Computed values

Pd7Cu4Ga (P-3m1, #164)
functional: PET-OMAD-S (machine-learned potential)
remark: without LO-TO splitting
highest zone-center phonon: 243 cm-1

Si7C5Ge2 (Imm2), P substituting for Ge, 1 in 4
functional: HSE06
substitution energy: -1.0 eV

NdTiGe (P4/nmm), (001) surface, 7.8 Å film
functional: GGA-PBEsol
density of states within about 0.2 eV of the Fermi level: 2.134 states/eV per atom
spin polarisation near the Fermi level: 56.67 %
largest spin moment on one atom: 3.141 μB

Cd5ZnSe3Te3 (P3m1), neutral Se-on-Te antisite (site 1 of 3), 36-atom cell
functional: HSE06
mean outward shift of the defect site's first shell of neighbours: -0.136 Å
largest shift of a host atom: 0.137 Å